- bare α-Al2O3(0001), surface Al atom (bonded to 6 O; 0.7 Å below the adsorbate-free surface's top heavy atom) beside the adsorbed product of the step Hf(NEtMe)4 → Hf(NEtMe)3* + NEtMe*, coverage 0.73 per nm²: HSE06 ΔSCF on r²SCAN+rVV10 geometries (remark: its lab check passed, but had no case like this; the product may have lower forms) Al 2p3/2 chemical shift referenced to the substrate's own Al 2p3/2 line -0.09 eV
- AlN(10-10), with one NH2 on each top Al and one H on each top N, Al atom (in AlCl2; bonded to 2 Cl, and to 2 N of the surface) of the adsorbed product of the step N-H* + AlCl3 → N-AlCl2* + HCl, coverage 1.08 per nm²: r²SCAN ΔSCF on r²SCAN+rVV10 geometries (remark: not checked against measurements; the product may have lower forms) Al 2p3/2 chemical shift referenced to the aluminum atom bonded to 3 Cl in the free AlCl₃ molecule -3.77 eV, Al 2p3/2 initial-state shift vs. Al bound to 3 Cl in AlCl₃(g) -2.35 eV, final-state component ΔE_final of the Al 2p3/2 shift from Al bonded to 3 Cl in AlCl₃ gas -1.42 eV
- clean RuAl(110) slab, surface Al atom (bonded to 6 Ru and 4 Al, and to C of the adsorbate; level with the adsorbate-free surface's top heavy atom) beside reacted GaMe3 (split into CH3Ga (on Ru), CH3 (on Ru) and CH3 (on Al and Ru)), coverage 1.00 per nm²: RPBE ΔSCF on r²SCAN+rVV10 geometries (remark: its lab check passed, but had no case like this; other products may be lower) Al 2p3/2 chemical shift referenced to the substrate's own Al 2p3/2 line 0.54 eV
- clean NiAl(110) slab, surface Al atom (bonded to 6 Ni and 4 Al, and to Ga of the adsorbate; level with the adsorbate-free surface's top heavy atom) beside reacted GaEt3 (split into C4H10Ga (on Al and Ni) and C2H5 (on Al and Ni)), coverage 1.08 per nm²: RPBE ΔSCF on r²SCAN+rVV10 geometries (remark: its lab check passed, but had no case like this; other products may be lower) Al 2p3/2 chemical shift referenced to the substrate's own Al 2p3/2 line 0.07 eV
- α-cristobalite SiO2(101) with 4.9 single silanols per nm², Al atom (in AlCl; bonded to Cl, and to 2 O and Si of the surface) of reacted AlCl (turned into AlClHO (with OH from the slab, on O and Si)), coverage 0.61 per nm²: HSE06 ΔSCF on r²SCAN+rVV10 geometries (remark: not checked against measurements; other products may be lower) core-level Al 2p3/2 binding-energy shift (relative to Al bonded to Cl in gaseous aluminium monochloride) -1.80 eV
- a-Si₃N₄ with 4.3 NH₂/nm² and 4.3 NH/nm², Al atom (bonded to 3 Cl, and to N of the surface) of intact adsorbed AlCl3, coverage 0.86 per nm²: HSE06 ΔSCF on r²SCAN+rVV10 geometries (remark: not checked against measurements; one small patch, and a learned potential made the glass; the surface is metastable, as it has a lower form) Al 2p3/2 chemical shift referenced to the aluminum atom bonded to 3 Cl in the free AlCl₃ molecule -3.89 eV
- gaseous aluminium monochloride (AlCl), Al atom (bonded to Cl), isolated molecule: PBEsol ΔSCF on r²SCAN+rVV10 geometries (remark: its lab check passed, but lacked some of these elements) Al 2p3/2 chemical shift referenced to the aluminum atom bonded to 3 Cl in the free AlCl₃ molecule -0.46 eV
- (2×1)-reconstructed Si(100) surface with one Si–OH and one Si–H per dimer, all Si–OH on the same side of the row, Al atom (bonded to 3 C, and to O of the surface) of intact adsorbed AlMe3, coverage 0.85 per nm²: PBEsol ΔSCF on r²SCAN+rVV10 geometries (remark: not checked against measurements; at best metastable, as a reacted form is lower) Al 2p3/2 chemical shift referenced to Al bonded to 3 C in trimethylaluminum (TMA) vapor -2.62 eV
- pristine molybdenum (110) substrate, Al atom (bonded to 3 C, and to 3 Mo of the surface) of intact adsorbed AlEt3, coverage 0.89 per nm²: PBEsol ΔSCF on r²SCAN+rVV10 geometries (remark: not checked against measurements; at best metastable, as a reacted form is lower) core-level Al 2p3/2 binding-energy shift (relative to Al bonded to 3 C in gaseous AlEt3, after adding the adsorbate-free surface's work function) -2.16 eV
- bare amorphous InGaZnO4, Al atom (in CH3Al; bonded to C, and to 2 O of the surface) of the adsorbed product of the step AlMe2* → AlMe* + Me* (earlier: AlMe3 monomer dissociates at its bond to Me), coverage 0.86 per nm²: r²SCAN ΔSCF on r²SCAN+rVV10 geometries (remark: not checked against measurements; one small patch, and a learned potential made the glass; the product may have lower forms) Al 2p3/2 chemical shift referenced to Al bonded to 3 C in trimethylaluminum (TMA) vapor 0.20 eV, initial-state part of the Al 2p3/2 shift (relative to Al bonded to 3 C in gaseous AlMe3) 1.27 eV, final-state (screening) part of the Al 2p3/2 shift (relative to Al bonded to 3 C in gaseous AlMe3) -1.07 eV
- pristine ruthenium (0001) substrate, Al atom (bonded to 3 N, and to 3 Ru of the surface) of intact adsorbed Al(NMe2)3, coverage 0.99 per nm²: r²SCAN ΔSCF on r²SCAN+rVV10 geometries (remark: not checked against measurements) core-level Al 2p3/2 binding-energy shift (relative to Al bonded to 3 N in gaseous Al(NMe2)3, after adding the adsorbate-free surface's work function) -0.26 eV, initial-state part of the Al 2p3/2 shift (relative to Al bonded to 3 N in gaseous Al(NMe2)3, after adding the adsorbate-free surface's work function) 2.21 eV, final-state (screening) part of the Al 2p3/2 shift (relative to Al bonded to 3 N in gaseous Al(NMe2)3, after adding the adsorbate-free surface's work function) -2.47 eV
- gaseous trimethylaluminium (AlMe3), Al atom (bonded to 3 C), isolated molecule: PBEsol ΔSCF on r²SCAN+rVV10 geometries (remark: its lab check passed, but lacked some of these elements) Al 2p3/2 chemical shift referenced to the aluminum atom bonded to 3 Cl in the free AlCl₃ molecule -3.09 eV